Crystal  Space group  System  Functional  Remark  Result
h-BN  -  Be$_{B}$-N$_{B}$ pair, at the measured lattice, charge 0, spin 1/2, about Cs symmetry, nucleus: N with 3 B at 1.43 to 1.44 Å, 2.89 Å from the atom with the most spin  PBEsol on HSE06 geometries  the sign means little, as η is near 1  quadrupolar coupling constant C$_Q$ for nitrogen-14 -0.31 MHz
wurtzite AlN  P63mc  Li on Al's site next to Mg on Al's site, charge 0, spin 3/2, about Cs symmetry, nucleus: N with 3 Al at 1.86 to 1.87 Å and 1 Li at 2.03 Å, 3.08 Å from the atom with the most spin  r2SCAN on HSE06 geometries  -  quadrupolar coupling constant C$_Q$ for nitrogen-14 1.01 MHz; integrated spin magnetization in the atom's Voronoi volume 0.234 electrons
wurtzite GaN  -  Mn$_{Ga}$-H$_{i}$ pair, charge 0, spin 5/2, about C3v symmetry, nucleus: N with 1 H at 1.01 Å and 3 Ga at 1.95 Å, 2.92 Å from the atom with the most spin  r2SCAN on HSE06 geometries  -  quadrupolar coupling constant C$_Q$ for nitrogen-14 1.74 MHz; integrated spin magnetization in the atom's Voronoi volume 0.052 electrons